HSE gives Ag2 C1 O3 (space group P2_1/m, No. 11) (+2.25% [001]/[010] shear strain) (remark: without LO-TO splitting) a maximum zone-center phonon frequency (no LO-TO splitting) of 1561 cm-1.
r²SCAN predicts that Co1 Ni1 Ru1 W1 (space group Pmmm, No. 47) ((001) biaxial strain, ε∥ = +3%, ε⊥ = 0) has a mean nearest-neighbour distance of 2.644 angstrom, a minimum first-shell distance around Ni of 2.644 angstrom and a longest Ni–X distance (X = first-shell neighbor) of 2.665 angstrom.